{"formula": "PrSc3(BO3)4", "sg": "C2/c", "xc": "r2SCAN shifted to the HSE06 gap", "static index of refraction (electronic only)": 1.80, "ion-clamped dielectric constant": 3.22, "real refractive index (589 nm)": 1.82, "Δn(λ → ∞)": 0.068, "birefringence at 589 nm": 0.071, "Abbe number (νd)": 53}
{"formula": "YMnNiP2", "sg": "#119", "xc": "r2SCAN meta-GGA", "nearest-neighbour bond length d(Mn–P) [Å]": 2.31, "nearest-neighbour bond length d(Ni–P) [Å]": 2.31, "nearest-neighbour bond length d(Y–P) [Å]": 2.98}
{"formula": "TlAgZrF6", "sg": "#149", "xc": "r2SCAN shifted to the HSE06 gap", "static index of refraction (electronic only)": 1.55, "ion-clamped dielectric constant": 2.41, "real refractive index (589 nm)": 1.57, "Δn(λ → ∞)": 0.014, "birefringence at 589 nm": 0.014, "Abbe number (νd)": 51}
{"formula": "Li3TiV3O8", "sg": "#12", "xc": "r2SCAN+U", "magnetic moment [μB per atom]": 0.1}
{"formula": "Nb3W2B6", "sg": "#65", "xc": "r2SCAN meta-GGA", "Nb 4d PDOS at EF (states/eV/Nb atom)": 0.65, "W 5d PDOS at EF (states/eV/W atom)": 0.59, "B 2p PDOS at EF (states/eV/B atom)": 0.090}
{"formula": "CoNiZnGa", "sg": "F-43m", "xc": "r2SCAN meta-GGA", "Bader volume averaged over Co sites [Å3]": 11.9, "Bader volume averaged over Ni sites [Å3]": 12.2, "Bader volume averaged over Zn sites [Å3]": 11.0, "Bader volume averaged over Ga sites [Å3]": 12.1}
{"formula": "CaIrSn2", "sg": "Cmcm", "xc": "r2SCAN meta-GGA", "Ca 3d PDOS at EF (states/eV/Ca atom)": 0.25, "Ir 5d PDOS at EF (states/eV/Ir atom)": 0.34, "Sn 5s PDOS at EF (states/eV/Sn atom)": 0.040, "Sn 5p PDOS at EF (states/eV/Sn atom)": 0.28}
{"formula": "Tb3Ir3Ga8", "sg": "#71", "xc": "r2SCAN meta-GGA", "Tb 5d electron count per atom (filled states)": 2.2, "mean energy of the filled terbium 5d states measured from the Fermi level [eV]": -2.76, "Ir 5d electron count per atom (filled states)": 8.0, "mean energy of the filled iridium 5d states measured from the Fermi level [eV]": -2.90, "Ga 4s electron count per atom (filled states)": 1.0, "mean energy of the filled gallium 4s states measured from the Fermi level [eV]": -7.05}
{"formula": "MnIr5", "sg": "P2/m", "xc": "r2SCAN meta-GGA", "volume per atom [Å3/atom]": 14}
{"formula": "Cs2RbInSb2", "sg": "#72", "case": "Mössbauer signal from 121Sb nuclei", "xc": "r2SCAN+rVV10", "antimony isomer shift referenced to InSb [mm/s]": 0.39, "Sb quadrupole interaction eQV_zz [mm/s]": 11.54, "principal component of the electric field gradient at the antimony site [×10²¹ V/m²]": -26.3, "EFG asymmetry parameter η at the Sb site": 0.17}
{"formula": "CrTi6O12", "sg": "#2", "xc": "r2SCAN+U", "stiffness matrix element C45 [GPa]": -19.8, "stiffness matrix element C46 [GPa]": -3.4, "stiffness matrix element C56 [GPa]": 1.6}
{"formula": "BaScAs", "sg": "#129", "xc": "r2SCAN+rVV10", "Ba 5d PDOS at EF (states/eV/Ba atom)": 0.71, "Sc 3d PDOS at EF (states/eV/Sc atom)": 1.01, "As 4s PDOS at EF (states/eV/As atom)": 0.016, "As 4p PDOS at EF (states/eV/As atom)": 0.12}
{"formula": "RbCeBeSe4", "sg": "#11", "xc": "r2SCAN+rVV10", "formation energy [eV/atom]": -1.4}
{"formula": "HeAs2O3", "sg": "#227", "xc": "r2SCAN+rVV10", "effective mass of electrons [m_0]": 1.20}
{"formula": "La6InGa", "sg": "P4/mmm", "xc": "r2SCAN meta-GGA", "perceptual lightness L*": 86, "redness (a*)": -1, "CIELAB b*": 3, "chroma C*": 3}
{"formula": "BaNb2Xe5F22", "sg": "#69", "xc": "r2SCAN meta-GGA", "remark": "elastically unstable", "density ρ [g/cc]": 3.99}
{"formula": "Na2LiGaP2", "sg": "Cmce", "xc": "r2SCAN shifted to the HSE06 gap", "n (E ∥ a, λ = 589 nm)": 3.17, "nb(589 nm)": 2.90, "c-axis refractive index at 589 nm": 3.05}
{"formula": "AcAl2AmO6", "sg": "P42/ncm", "xc": "r2SCAN meta-GGA", "magnetic moment [μB per atom]": 0.6}
{"formula": "C14H14N2NiO5S2", "sg": "#2", "xc": "r2SCAN+rVV10", "N 2p electron count per atom (filled states)": 3.6, "band center ε_2p − E_VBM of occupied N states [eV]": -5.08, "H 1s electron count per atom (filled states)": 0.6, "band center ε_1s − E_VBM of occupied H states [eV]": -6.51, "Ni 3d electron count per atom (filled states)": 8.3, "band center ε_3d − E_VBM of occupied Ni states [eV]": -1.44}
{"formula": "La4InAl", "sg": "#12", "xc": "r2SCAN meta-GGA", "magnetic moment [μB per atom]": 0.0}
{"formula": "Sc2RhIrGa4", "sg": "#38", "xc": "r2SCAN meta-GGA", "volume per atom [Å3/atom]": 17}
{"formula": "LiCd4Ge5O14(OH)", "sg": "P-1", "xc": "r2SCAN meta-GGA", "formation energy [eV/atom]": -1.7}
{"formula": "SrLa2H8", "sg": "Immm", "xc": "r2SCAN shifted to the HSE06 gap", "calculated E_onset − Eg [eV]": 0.80, "direct optical absorption onset E_onset at 10 μm⁻¹ [eV]": 3.09, "coefficient of direct absorption for 589 nm light [per μm]": 0.00, "limiting efficiency of a 0.5-micrometre-thick solar cell based on the direct absorption spectrum [%]": 3.7}
{"formula": "Y2Pt3GaAl4", "sg": "P-4m2", "xc": "r2SCAN meta-GGA", "Ga 4p electron count per atom (filled states)": 2.4, "mean energy of the filled gallium 4p states measured from the Fermi level [eV]": -3.64, "Al 3p electron count per atom (filled states)": 2.2, "mean energy of the filled aluminum 3p states measured from the Fermi level [eV]": -3.47}